First-principles data

compound  symmetry  system  theory  remark  γ_surf [J m-2]
orthorhombic HfGa2(010) surface  Cmmm  12.7 Å slab  MACE-MPA-0 (machine-learned potential)  -  1.4
tetragonal V2Pt3Zn(110) surface  P4/mmm  7.7 Å slab  DFT (PBEsol)  -  2.7
Nb8Mn  I4/mmm  (100) surface, 14.5 Å film  optPBE-vdW  doubtful: it includes the strain energy of another functional's geometry  2.4
tetragonal Y5Sc4Rh4(110) surface  I4/m  8.3 Å slab  HISS  doubtful: it includes the strain energy of another functional's geometry  1.2
tetragonal ordered NiGa0.8Al0.2(110) surface  P4/mmm  8.2 Å slab  DFT (LDA)  doubtful: it includes the strain energy of another functional's geometry  1.7
rhombohedral V4W(0001) surface  R-3m  13.0 Å slab  PET-OMat-S (machine-learned potential)  -  2.8
B-tantalum pentoxide(001) surface  -  5.4 Å slab  hybrid DFT (HSE06)  -  1.6
CdZn4Se4Te  R3m  (11-20) surface, 8.2 Å film  PET-MAD-S 1.6 (machine-learned potential)  -  0.3
tetragonal Au5Ag4Zn(101) surface  P4/mmm  11.4 Å slab  SevenNet-0 (machine-learned potential)  -  0.8
trigonal Mg2LaAs2(10-11) surface  P-3m1  10.0 Å slab  DFT (PBEsol)  -  1.1
Sc3Ru3BP2  P-62m  (10-10) surface, 11.3 Å film  HSE12s  doubtful: it includes the strain energy of another functional's geometry  2.3
monoclinic Zr2Mo3Ge4(010) surface  P2_1/c  10.2 Å slab  DFT (PBEsol)  -  2.1
monoclinic Y5HfP6(010) surface  C2/m  11.7 Å slab  MACE-MPA-0 (machine-learned potential)  -  1.4
B2 ScIr  Pm-3m  (110) surface, 13.5 Å film  DFT (LDA)  doubtful: it includes the strain energy of another functional's geometry  2.3
monoclinic strontium selenite(100) surface  P2_1/m  12.6 Å slab  DFT (r2SCAN)  -  0.7
orthorhombic ordered Hg0.4Zn0.6S(010) surface  Imm2  9.9 Å slab  Stillinger-Weber (force field)  -  0.7
monoclinic Ga6P5Sb(010) surface  Cm  11.7 Å slab  MACE-MPA-0+D3(BJ) (machine-learned potential)  -  1.0
CaNiSi2  P63/mmc  (11-20) surface, 5.8 Å film  DFT (LDA)  doubtful: it includes the strain energy of another functional's geometry  1.4
tetragonal Hf4CuZn(110) surface  P4/mmm  4.5 Å slab  TM  doubtful: it includes the strain energy of another functional's geometry  2.2
Cs2RbI3  Immm  (100) surface, 10.6 Å film  DFT (PBEsol)  -  0.2
orthorhombic Ta6W5Ru(001) surface  Immm  20.3 Å slab  hybrid DFT (HSE06)  doubtful: it includes the strain energy of another functional's geometry  3.4
Pd4Bi3  I4/mmm  (101) surface, 3.5 Å film  hybrid DFT (HSE06)  doubtful: it includes the strain energy of another functional's geometry  0.7
hexagonal Mg3RuPd2Sn3(10-10) surface  P-62m  13.1 Å slab  PET-MAD-S 1.6 (machine-learned potential)  -  1.2
Tl2Se3  C2/c  (010) surface, 6.3 Å film  DFT (r2SCAN)  -  0.2